formula & space group & method & result & measured \\
\hline
Ba$_{4}$Pd$_{2}$Si$_{21}$ & Ama2, #40 & r²SCAN & nearest-neighbour Si–Si distance 2.35 Å; shortest Pd–Si bond length 2.37 Å; shortest Ba–Si bond length 3.27 Å & - \\
La$_{9}$Al$_{3}$N$_{2}$ & P$\bar{3}$m1, #164 & r²SCAN & Drude plasma energy ħΩ_p 2.80 eV; √⟨v_F²⟩ 3.84 ×10⁵ m/s; figure of merit ρ$_{0λ}$ 25.3 ×10⁻¹⁶ Ω m²; minimum plasma frequency 2.65 eV; max. plasma freq. 3.07 eV; resistivity–mean free path product along the best axis 21.5 ×10⁻¹⁶ Ω m² & - \\
Ca$_{3}$Ga$_{2}$As$_{4}$ & Pnnm, #58 & r²SCAN & energy separation between the two highest valence bands 0.02 eV & - \\
Y$_{5}$Sb$_{3}$ & P6$_{3}$/mcm, #193 & r²SCAN+rVV10 & Drude plasma energy ħΩ_p 2.48 eV; √⟨v_F²⟩ 3.21 ×10⁵ m/s; figure of merit ρ$_{0λ}$ 28.8 ×10⁻¹⁶ Ω m²; minimum plasma frequency 2.05 eV; max. plasma freq. 3.16 eV; resistivity–mean free path product along the best axis 18.9 ×10⁻¹⁶ Ω m² & - \\
BaAl$_{5}$ & P6/mmm, #191 & r²SCAN & Ba 5p electron count per atom (filled states) 5.9; occupied Ba 5p band centre relative to E$_{F}$ -13.57 eV; Al 3p electron count per atom (filled states) 2.3; occupied Al 3p band centre relative to E$_{F}$ -3.41 eV & - \\
LaMg$_{11}$In & C2/m, #12 & r²SCAN & Im ε$_{inter}$ at ħω = 0.5 eV 73; Im ε$_{inter}$ at ħω = 0.75 eV 67; Im ε$_{inter}$ at ħω = 1 eV 61; Im ε$_{inter}$ at ħω = 1.25 eV 60; Im ε$_{inter}$ at ħω = 1.5 eV 43; Im ε$_{inter}$ at ħω = 2 eV 19 & - \\
SrY4In5 & P4/mmm & r²SCAN & Sr 4d contribution to N(E$_{F}$) in states per eV per Sr atom 0.55; Y 4d contribution to N(E$_{F}$) in states per eV per Y atom 0.77; In 5s contribution to N(E$_{F}$) in states per eV per In atom 0.058; In 5p contribution to N(E$_{F}$) in states per eV per In atom 0.27 & - \\
Ca$_{3}$P$_{3}$N$_{7}$ & P2/c, #13 & r²SCAN & volume per atom 12 Å3/atom & - \\
Hf$_{7}$As$_{2}$P$_{2}$ & Imm2, #44 & r²SCAN & volume per atom 19 Å3/atom & - \\
barium monogermanide (BaGe) & I4$_{1}$/amd, #141 & r²SCAN & average QTAIM charge of Ba 1.16 e; average QTAIM charge of Ge -1.16 e & - \\
potassium manganese trichloride (KMnCl$_{3}$) & Pm$\bar{3}$m, #221 & r²SCAN+U & maximum local spin magnetic moment μ$_{spin}$ within a sphere 4.45 Bohr magnetons & KMnCl3 (β, Pnma): ordered moment 3.78 μB (for Mn, spiral magnetic structure) \\
BaZnIrO$_{5}$ & C2/c, #15 & r²SCAN & average QTAIM charge of Ba 1.64 e; average QTAIM charge of Zn 1.34 e; average QTAIM charge of Ir 2.31 e; average QTAIM charge of O -1.06 e & - \\